First-principles data

## LaPrRh6B4 [P6/mmm]
r2SCAN+SOC results
net spin moment: 0.17 Bohr magnetons per atom